r2SCAN+DMFT at 600 K with no U on the anions run on NiNb2O4(SeO3)2 (space group No. 2) finished: photon energy at α = 5 × 10⁴ cm⁻¹ for an insulator in DMFT = 3.5 eV, DMFT-calculated solar absorptivity at a film thickness of 200 nm = 3 %, DMFT absorption coefficient at 633 nm = 0.0 per μm, reflectance at a wavelength of 633 nm from dynamical mean-field theory = 15 %, energy gap of the paramagnetic state in the DFT+DMFT calculation of optical properties = 2.7 eV
r2SCAN+DMFT at 600 K with no U on the anions run on ZrVO4 (space group P2/c) finished: photon energy at α = 5 × 10⁴ cm⁻¹ for an insulator in DMFT = 3.2 eV, DMFT-calculated solar absorptivity at a film thickness of 200 nm = 37 %, DMFT absorption coefficient at 633 nm = 2.6 per μm, reflectance at a wavelength of 633 nm from dynamical mean-field theory = 19 %
PBEsol+DMFT at 600 K with no U on the anions run on MnAlGeO5 (space group No. 58) finished: photon energy at α = 5 × 10⁴ cm⁻¹ for an insulator in DMFT = 3.6 eV, DMFT absorption coefficient at 633 nm = 0.0 per μm, reflectance at a wavelength of 633 nm from dynamical mean-field theory = 11 %, energy gap of the paramagnetic state in the DFT+DMFT calculation of optical properties = 2.0 eV, solar-weighted absorptance of the 200-nm-thick insulator film from dynamical mean-field theory = 11 %
r2SCAN+DMFT at 600 K with no U on the anions run on MgV2O5 (space group Cmcm) finished: photon energy at α = 5 × 10⁴ cm⁻¹ for an insulator in DMFT = 1.9 eV, solar-weighted absorptance of the 200-nm-thick insulator film from dynamical mean-field theory = 36 %, DMFT absorption coefficient at 633 nm = 6.3 per μm, reflectance at a wavelength of 633 nm from dynamical mean-field theory = 14 %
PBEsol+DMFT at 600 K with no U on the anions run on Ba3Mn2O8 (space group No. 166) finished: photon energy at α = 5 × 10⁴ cm⁻¹ for an insulator in DMFT = 1.3 eV, DMFT absorption coefficient at 633 nm = 2.1 per μm, reflectance at a wavelength of 633 nm from dynamical mean-field theory = 14 %, energy gap of the paramagnetic state in the DFT+DMFT calculation of optical properties = 0.7 eV, DMFT-calculated solar absorptivity at a film thickness of 200 nm = 39 %
PBEsol+DMFT at 600 K with no U on the anions run on RbYMnWO6 (space group No. 4) finished: photon energy at α = 5 × 10⁴ cm⁻¹ for an insulator in DMFT = 2.5 eV, DMFT absorption coefficient at 633 nm = 0.0 per μm, reflectance at a wavelength of 633 nm from dynamical mean-field theory = 16 %, energy gap of the paramagnetic state in the DFT+DMFT calculation of optical properties = 2.3 eV, solar-weighted absorptance of the 200-nm-thick insulator film from dynamical mean-field theory = 18 %
PBEsol+DMFT at 600 K with no U on the anions run on HgFe2(AsO4)2(OH)2 (space group No. 14) finished: photon energy at α = 5 × 10⁴ cm⁻¹ for an insulator in DMFT = 3.5 eV, DMFT absorption coefficient at 633 nm = 0.5 per μm, reflectance at a wavelength of 633 nm from dynamical mean-field theory = 12 %, energy gap of the paramagnetic state in the DFT+DMFT calculation of optical properties = 1.4 eV, solar-weighted absorptance of the 200-nm-thick insulator film from dynamical mean-field theory = 14 %
r2SCAN+DMFT at 600 K with no U on the anions run on Cs2V5O13 (space group No. 107) finished: photon energy at α = 5 × 10⁴ cm⁻¹ for an insulator in DMFT = 1.3 eV, solar-weighted absorptance of the 200-nm-thick insulator film from dynamical mean-field theory = 40 %, DMFT absorption coefficient at 633 nm = 2.5 per μm, reflectance at a wavelength of 633 nm from dynamical mean-field theory = 10 %
r2SCAN+DMFT at 600 K with no U on the anions run on alpha-MnMoO4-type CrVO4 (space group C2/m) finished: photon energy at α = 5 × 10⁴ cm⁻¹ for an insulator in DMFT = 2.1 eV, DMFT-calculated solar absorptivity at a film thickness of 200 nm = 32.3 %, DMFT absorption coefficient at 633 nm = 2.2 per μm, reflectance at a wavelength of 633 nm from dynamical mean-field theory = 22 %, energy gap of the paramagnetic state in the DFT+DMFT calculation of optical properties = 1.8 eV; vs observed: CrVO4 (phase II): band gap 2.6 eV
r2SCAN+DMFT at 600 K with no U on the anions run on SrZnV(PO4)2 (space group P-1) finished: photon energy at α = 5 × 10⁴ cm⁻¹ for an insulator in DMFT = 6.3 eV, DMFT-calculated solar absorptivity at a film thickness of 200 nm = 0.3 %, DMFT absorption coefficient at 633 nm = 0.0 per μm, reflectance at a wavelength of 633 nm from dynamical mean-field theory = 8 %, energy gap of the paramagnetic state in the DFT+DMFT calculation of optical properties = 2.6 eV
r2SCAN+DMFT at 600 K with no U on the anions run on La2Fe2S5 (space group Cmc21) (remark: with a gap that is probably too wide) finished: photon energy at α = 5 × 10⁴ cm⁻¹ for an insulator in DMFT = 1.8 eV, solar-weighted absorptance of the 200-nm-thick insulator film from dynamical mean-field theory = 58 %, DMFT absorption coefficient at 633 nm = 5.8 per μm, reflectance at a wavelength of 633 nm from dynamical mean-field theory = 27 %
r2SCAN+DMFT at 600 K with no U on the anions run on VSi2O6 (space group No. 15) finished: photon energy at α = 5 × 10⁴ cm⁻¹ for an insulator in DMFT = 3.3 eV, solar-weighted absorptance of the 200-nm-thick insulator film from dynamical mean-field theory = 14 %, DMFT absorption coefficient at 633 nm = 0.2 per μm, reflectance at a wavelength of 633 nm from dynamical mean-field theory = 10 %